{"compound": "Ba2IrO4(001) surface", "space_group": "I4/mmm", "method": "PBEsol", "surface formation energy [J m⁻²]": 0.36}
{"compound": "KCu4S4(10-10) surface", "space_group": "P-3m1", "method": "r²SCAN", "surface formation energy [J m⁻²]": 0.37}
{"compound": "MnCo3(331) surface", "space_group": "Fm-3m", "method": "r²SCAN", "surface formation energy [J m⁻²]": 2.44}
{"compound": "Tl24SrHg7Br40(112) surface", "space_group": "I-4m2", "method": "r²SCAN", "remark": "perhaps lowered by a distortion", "surface formation energy [J m⁻²]": 0.12}
{"compound": "BaMg2O3(010) surface", "space_group": "Immm", "method": "r²SCAN", "surface formation energy [J m⁻²]": 1.02}
{"compound": "Co4Ir(120) surface", "space_group": "I4/m", "method": "r²SCAN", "surface formation energy [J m⁻²]": 2.57}
{"compound": "CsCl-type MgRh(110) surface", "method": "r²SCAN", "surface formation energy [J m⁻²]": 1.71}
{"compound": "calcium trisulfide(221) surface", "space_group": "P-42_1m", "method": "r²SCAN", "remark": "may be polar", "surface formation energy [J m⁻²]": 0.33}
{"compound": "Zr5N4", "space_group": "I4/m", "system": "(310) surface", "method": "r²SCAN", "surface formation energy [J m⁻²]": 1.65}
{"compound": "YCu2Te3(40-1) surface", "space_group": "C2/m", "method": "r2SCAN+rVV10", "surface formation energy [J m⁻²]": 0.41}
{"compound": "TiTa5C6", "space_group": "C2/m", "system": "(131) surface", "method": "r²SCAN", "surface formation energy [J m⁻²]": 1.78}
{"compound": "PdAl4Si", "space_group": "R-3m", "system": "(01-12) surface", "method": "r²SCAN", "surface formation energy [J m⁻²]": 1.06}
{"compound": "Mn3Al2B2", "space_group": "Cmmm", "system": "(111) surface", "method": "r²SCAN", "surface formation energy [J m⁻²]": 1.83}
{"compound": "V2CrRe(211) surface", "space_group": "Fm-3m", "method": "r²SCAN", "surface formation energy [J m⁻²]": 3.26}
{"compound": "AgCu2AsTe4(114) surface", "space_group": "I-42m", "method": "r2SCAN+rVV10", "surface formation energy [J m⁻²]": 0.46}
{"compound": "ZnIn2PbP4(116) surface", "space_group": "I-42m", "method": "r²SCAN", "remark": "may be polar", "surface formation energy [J m⁻²]": 0.77}
{"compound": "BaTi4O6(001) surface", "space_group": "P4/mmm", "method": "r²SCAN", "surface formation energy [J m⁻²]": 1.24}
{"compound": "Ta2Mo5", "space_group": "R-3m", "system": "(10-11) surface", "method": "r²SCAN", "surface formation energy [J m⁻²]": 3.39}
{"compound": "YCo2Ge2(103) surface", "space_group": "I4/mmm", "method": "r²SCAN", "surface formation energy [J m⁻²]": 1.29}
{"compound": "ScAgGe", "space_group": "P-62m", "system": "(10-11) surface", "method": "r²SCAN", "surface formation energy [J m⁻²]": 1.34}
{"compound": "Sc5Sn(131) surface", "space_group": "Cmmm", "method": "r²SCAN", "surface formation energy [J m⁻²]": 1.16}
{"compound": "ThNiAl(21-30) surface", "space_group": "P-62m", "system": "NSP calculation", "method": "r²SCAN", "surface formation energy [J m⁻²]": 1.56}
{"compound": "Hg2CdSe2S(010) surface", "space_group": "Cm", "method": "r2SCAN+rVV10", "surface formation energy [J m⁻²]": 0.38}
{"compound": "calcium ferrite-type CaAl2O4(100) surface", "space_group": "Pnma", "method": "r2SCAN+rVV10", "surface formation energy [J m⁻²]": 1.69}